First-principles data

| Compound | Space group | Case | Theory | Remark | Magnetization M [μB/atom] | measured |
|---|---|---|---|---|---|---|
| orthorhombic Ni5EuP3 | Cmcm | - | PBE+U | - | 0.78 | - |
| MnBi2Se4 | C2/m | - | GGA-PBE | - | 0.71 | - |
| Cr2F3Cl3 | - | atomically thin sheet, in-plane uniaxial ε = +2.4%, ⊥ shortest lattice translation, other dimensions kept constant | GGA-PBE | - | 0.75 | - |
| orthorhombic CoAgRuTa | Pmmm | - | LDA (VWN) | - | 0.17 | - |
| orthorhombic ZrCoH3 | Cmcm | - | DFT-LDA | doubtful | 0.01 | - |
| TiCrN2 | P4/mmm | -2.4% biaxial strain in the (110) plane | DFT-LDA | - | 0.51 | - |
| orthorhombic V3TiO8 | Pmmm | - | r2SCAN meta-GGA | - | 0.25 | - |
| alpha′-FeCo | - | - | r2SCAN meta-GGA | - | 2.39 | saturation moment per atom 2.42 μB (ordered alloy) |
| VTiSe2Te2 | - | atomically thin sheet, +1% in-plane biaxial strain | GGA-PBE | - | 0.22 | - |
| rhombohedral ordered Ta0.25Nb0.75Co2 | R3m | biaxial ε∥ = +1%, (0001) plane | GGA-PBE | - | 0.15 | - |
| RhCo | R-3m | +1% uniaxial strain along [1-100] | GGA-PBEsol | - | 1.05 | - |
| VOCl | P2/c | - | SCAN | - | 0.00 | - |